r2SCAN meta-GGA run on CuAu-ordered Ga0.5Al0.5N [#115] (remark: signs depend on the cell's orientation) finished: electronic EO coefficient r51^el = 0.40 pm/V, electronic EO coefficient r13^el = 0.40 pm/V
r2SCAN meta-GGA run on ordered Ga0.75Al0.25N [#215] (remark: signs depend on the cell's orientation) finished: electronic EO coefficient r41^el = -0.54 pm/V
r2SCAN meta-GGA run on Cu2MgSiSeS3 [#8] (remark: signs depend on the cell's orientation) finished: electronic EO coefficient r51^el = -0.24 pm/V, electronic EO coefficient r23^el = 0.23 pm/V
r2SCAN meta-GGA run on BaSi6N8 [#44] (remark: signs depend on the cell's orientation) finished: electronic EO coefficient r13^el = -0.16 pm/V
r2SCAN meta-GGA run on zinc-blende aluminum monophosphide [#216] (remark: signs depend on the cell's orientation) finished: electronic EO coefficient r41^el = -1.27 pm/V
r2SCAN meta-GGA run on carborundum (SiC) [#156] (remark: signs depend on the cell's orientation) finished: electronic EO coefficient r22^el = 0.46 pm/V, electronic EO coefficient r33^el = -0.87 pm/V
r2SCAN meta-GGA run on ZnGaAlF6 [#149] (remark: signs depend on the cell's orientation) finished: electronic EO coefficient r41^el = 0.00 pm/V, electronic EO coefficient r22^el = -0.17 pm/V
r2SCAN meta-GGA run on aluminium monoxycarbide (Al2CO) [#33] (remark: signs depend on the cell's orientation) finished: electronic EO coefficient r42^el = -0.01 pm/V, electronic EO coefficient r23^el = -0.01 pm/V, electronic EO coefficient r13^el = 0.18 pm/V, electronic EO coefficient r51^el = 0.17 pm/V
r2SCAN meta-GGA run on Sm2Be2GeO7 [P-421m] (remark: signs depend on the cell's orientation) finished: electronic EO coefficient r63^el = -0.09 pm/V, electronic EO coefficient r41^el = -0.10 pm/V